| Compound | Symmetry | System | Functional | Remark | Result |
|---|---|---|---|---|---|
| ordered Zr$_{0.5}$Ti$_{0.5}$FeIrAl | P-4m2 | platinum-for-iron substitution, 1 in every 8 substituted | r2SCAN+rVV10 | doubtful | net spin magnetic moment per cell 0.185 μ_B; maximum site-projected spin moment 1.591 μ_B |
| CuPN$_{2}$ | I-42d | germanium-for-nitrogen substitution, with 5% germanium | r2SCAN | - | net spin magnetic moment per cell 1 μ_B; maximum site-projected spin moment 0.117 μ_B |
| palmierite-type Ba$_{3}$Nb$_{2}$O$_{8}$ | R-3m | germanium-for-niobium substitution, 1 in every 4 substituted | PBEsol+SOC | - | net spin magnetic moment per cell 1 μ_B; maximum site-projected spin moment 0.303 μ_B; largest single-atom μ$_{orb}$ (magnitude) 0.057 μ_B |
| chalcopyrite MgSiP2 | I-42d | Nb substituting for Si, 1 in 10 | PBEsol | - | net spin magnetic moment per cell 0.997 μ_B; maximum site-projected spin moment 0.554 μ_B |
| Ba2CN2BrI | Cm | neutral Ba vacancy (site 2 of 2), 28-atom cell | r2SCAN | - | net spin magnetic moment per cell 2 μ_B; maximum site-projected spin moment 0.275 μ_B |
| Hg$_{2}$PCl$_{2}$ | C2/m | silver-for-mercury substitution (next to 1 Cl and 1 P), 1 in every 12 substituted | LMBJ | - | net spin magnetic moment per cell 1 μ_B; maximum site-projected spin moment 0.318 μ_B |
| tetradymite-type Sb2SeTe2 | R-3m | Mn substituting for Sb, 1 in 14 | r2SCAN+D3(BJ) | - | net spin magnetic moment per cell 4.074 μ_B; maximum site-projected spin moment 4.352 μ_B |
| delta-GaSe | P6$_{3}$mc | cadmium-for-gallium substitution (site 2 of 4), with 12.5% cadmium | r2SCAN+D3(BJ) | doubtful | net spin magnetic moment per cell 0.156 μ_B; maximum site-projected spin moment 0.121 μ_B |
| Pb$_{5}$Ge$_{3}$O$_{11}$ | P3 | antimony-for-lead substitution (site 7 of 9), 1 in every 15 substituted | r2SCAN | - | net spin magnetic moment per cell 1 μ_B; maximum site-projected spin moment 0.024 μ_B |
| Na$_{2}$CaSnBr$_{6}$ | R3 | magnesium-for-sodium substitution (site 2 of 2), 1 in every 6 substituted | r2SCAN | - | net spin magnetic moment per cell 1 μ_B |
| cubic AlAs | - | tin-for-aluminum substitution, with 12.5% tin | PBEsol | doubtful | net spin magnetic moment per cell 0.213 μ_B; maximum site-projected spin moment 0.004 μ_B |
| TaN | I4$_{1}$md | neutral nitrogen vacancy, 36-atom simulation cell | mBEEF | doubtful: the moment doesn't fit the electron count, so bands are partly filled on this k-mesh | net spin magnetic moment per cell 0.630 μ_B; maximum site-projected spin moment 0.075 μ_B |
| 3R β-CuCNS | - | germanium-for-copper substitution, 1 in every 16 substituted | LDA | - | net spin magnetic moment per cell 0.999 μ_B; maximum site-projected spin moment 0.256 μ_B |
| ordered In$_{0.8}$Al$_{0.2}$As$_{0.6}$Sb$_{0.4}$ | P1 | hafnium-for-indium substitution (site 2 of 4), 1 in every 12 substituted | r2SCAN | doubtful: the moment doesn't fit the electron count, so bands are partly filled on this k-mesh | net spin magnetic moment per cell 0.668 μ_B; maximum site-projected spin moment 0.268 μ_B |
| KAuSe | Cmcm | mercury-for-gold substitution, 1 in every 8 substituted | r2SCAN | - | net spin magnetic moment per cell 1 μ_B; maximum site-projected spin moment 0.213 μ_B |
| CsZn4P2As | P4/mmm | neutral As vacancy defect (Vac_As), supercell of 32 atoms | PBEsol | doubtful: the moment doesn't fit the electron count, so bands are partly filled on this k-mesh | net spin magnetic moment per cell 0.669 μ_B; maximum site-projected spin moment 0.022 μ_B |
| monoclinic HfO$_{2}$ | P2$_{1}$/c | yttrium-for-hafnium substitution, with 25% yttrium | PBEsol | - | net spin magnetic moment per cell 0.999 μ_B; maximum site-projected spin moment 0.219 μ_B |
| CsGaH4 | Pnma | neutral Ga vacancy, 48-atom cell | PBEsol | - | net spin magnetic moment per cell 1 μ_B; maximum site-projected spin moment 0.009 μ_B |
| CoC6N6H3 | P-31m | neutral Li interstitial, 32-atom cell | LDA | - | net spin magnetic moment per cell 1 μ_B; maximum site-projected spin moment 0.707 μ_B |
| Bi$_{2}$Sn$_{3}$As$_{6}$ | Cm | vanadium-for-tin substitution (site 3 of 3), 1 in every 9 substituted | r2SCAN | - | net spin magnetic moment per cell 3.022 μ_B; maximum site-projected spin moment 2.706 μ_B |
| Al$_{7}$NAs$_{6}$ | R3 | neutral arsenic self-interstitial, 42-atom simulation cell | LDA | doubtful | net spin magnetic moment per cell 0.000 μ_B; maximum site-projected spin moment 0.000 μ_B |
| Rb2PdF2Cl2 | Pmm2 | Ba substituting for Rb (site 2 of 2), 1 in 8 | PBEsol | doubtful: the moment doesn't fit the electron count, so bands are partly filled on this k-mesh | net spin magnetic moment per cell 0.804 μ_B; maximum site-projected spin moment 0.122 μ_B |
| RbAg$_{3}$Te$_{2}$ | P-1 | manganese-for-silver substitution (next to 7 Ag and 3 Te), 1 in every 18 substituted | r2SCAN+rVV10 | doubtful: the moment doesn't fit the electron count, so bands are partly filled on this k-mesh | net spin magnetic moment per cell 4.25 μ_B; maximum site-projected spin moment 4.192 μ_B |
| SrGeN2 | P21/c | neutral Ge vacancy, 32-atom cell | PBEsol | - | net spin magnetic moment per cell 4 μ_B; maximum site-projected spin moment 0.666 μ_B |
| Rb$_{2}$KMnF$_{6}$ | I4/m | sulfur-for-fluorine substitution (4-fold site), 1 in every 18 substituted | r2SCAN | - | net spin magnetic moment per cell 11 μ_B; maximum site-projected spin moment 3.424 μ_B |
| CaGe$_{2}$O$_{5}$ | Pbam | boron-for-germanium substitution (5-fold site), 1 in every 8 substituted | r2SCAN+rVV10 | - | net spin magnetic moment per cell 1 μ_B; maximum site-projected spin moment 0.449 μ_B |
| 3R graphite (C) | - | lithium substitutional, 1 in every 50 substituted | rVV10 | doubtful: the moment doesn't fit the electron count, so bands are partly filled on this k-mesh | net spin magnetic moment per cell 2.55 μ_B; maximum site-projected spin moment 0.298 μ_B |
| Co$_{3}$CuAl$_{3}$ | R3m | mercury-for-aluminum substitution (next to 6 Al and 6 Co), with 16.7% mercury | r2SCAN | doubtful: the result may have an error that comes from the set-up or the analysis | net spin magnetic moment per cell 8.466 μ_B |
| Rb4K2Fe2O5 | Cm | neutral O vacancy (site 2 of 3), 26-atom cell | PBEsol | - | net spin magnetic moment per cell 2 μ_B; maximum site-projected spin moment 2.968 μ_B |
| stannite Cu$_{2}$CdSnSe$_{4}$ | - | iridium-for-copper substitution, 1 in every 8 substituted | AM05 | doubtful: the moment doesn't fit the electron count, so bands are partly filled on this k-mesh | net spin magnetic moment per cell 0.782 μ_B; maximum site-projected spin moment 0.316 μ_B |
| CuSiO$_{3}$ | Pmma | phosphorus-for-silicon substitution, with 12.5% phosphorus | HSE06+D3(BJ) | not the ground state | net spin magnetic moment per cell 7 μ_B; maximum site-projected spin moment 0.738 μ_B |
| Na$_{2}$HOBr | P2$_{1}$/m | neutral hydrogen vacancy, 30-atom simulation cell | WC | - | net spin magnetic moment per cell 1 μ_B; maximum site-projected spin moment 0.914 μ_B |